Calculated properties

[a mean-field microkinetic model on optB88-vdW//rev-vdW-DF2 (worse than guessing on published processes)] three-step thermal ALD of MoSi2 (Mo(PF3)6 pulse, then Si2Cl6 pulse, then H2 pulse) on Si-terminated hexagonal MoSi2(10-11), doses: 10 Pa for 2 s then 100 Pa for 10 s then 100 Pa for 10 s, with 5 s purges (remark: this model missed its lab check; no growth of MoSi2; that may be false, as this functional puts deposition too far uphill): net GPC (Mo, 100 °C) = 0.00 atoms/nm², net GPC (Si, 100 °C) = 0.00 atoms/nm², net GPC (Mo, 300 °C) = 0.00 atoms/nm², net GPC (Si, 300 °C) = 0.00 atoms/nm², net GPC (Mo, 400 °C) = 0.00 atoms/nm², net GPC (Si, 400 °C) = 0.00 atoms/nm²
[r2SCAN molecular dynamics] clean In0.5Ga0.5As(110) surface, recoil ejection of In from the surface, θ = 50° from the outward normal, φ random over open azimuths, In with 3 In-As surface bonds sitting 0.71 Å beneath the highest atom, E_R = 9.646 eV, 1.46 nm² cell, T = 0 K, one trajectory (remark: may be off, as the trajectory didn't conserve energy well): upward displacement of the In atom at 21.21 fs = 0.54 angstrom, upward displacement of the In atom at 40.77 fs = 1.00 angstrom, upward displacement of the In atom at 63.86 fs = 1.51 angstrom, upward displacement of the In atom at 87.7 fs = 2.01 angstrom, upward displacement of the In atom at 114.83 fs = 2.55 angstrom, upward displacement of the In atom at 139.7 fs = 3.04 angstrom